{"formula": "trigonal SnSi2Ge3", "sg": "P3m1", "xc": "MACE-MPA-0 (machine-learned potential)", "formation energy [eV/atom]": 0.1}
{"formula": "rhombohedral ordered Sc0.5Ga0.5N", "sg": "R-3m", "xc": "PET-OMAD-S (machine-learned potential)", "formation energy [eV/atom]": -1.1}